DFT results

SevenNet-0 (machine-learned potential) run on MgNi4PbSi2 [P-6m2] (remark: doubtful: it relaxed to a cell whose proportions differ from the given one's by over 8%) finished: bulk modulus K = 83 GPa
PBE+D3(BJ) run on ReSeTe [P6_3mc] finished: bulk modulus K = 46 GPa
SevenNet-0+D3(BJ) (machine-learned potential) run on GaLiLa4O8 [C2/m] finished: bulk modulus K = 111 GPa
SevenNet-0 (machine-learned potential) run on CoFeF4 [Cmmm] finished: bulk modulus K = 96 GPa
SevenNet-0 (machine-learned potential) run on NbTiC [P3m1] finished: bulk modulus K = 169 GPa
PET-OMAD-S (machine-learned potential) run on sphalerite-type CdSe finished: bulk modulus K = 51 GPa [expt.: CdSe (P63mc): bulk modulus = 54 GPa (polycrystal, 298 K)]
DFT (LDA) run on In3P2As [I-4m2] finished: bulk modulus K = 69 GPa
DFT-PBE run on Li6SbBi [R-3m] finished: bulk modulus K = 30 GPa
DFT (r2SCAN) run on L12 In3Sc finished: bulk modulus K = 64 GPa
DFT-PBE run on α-quartz SiO2 [P3_221] finished: bulk modulus K = 42 GPa [expt.: bulk modulus = 38 GPa (quartz, 300 K)]
PET-OMat-S (machine-learned potential) run on HgCu2SiSe4 [I-4] finished: bulk modulus K = 57 GPa
PBE+D3(BJ) run on cubic BaCl2 [Fm-3m] finished: bulk modulus K = 32 GPa [expt.: BaCl2 (Pnma): bulk modulus = 47.2 GPa]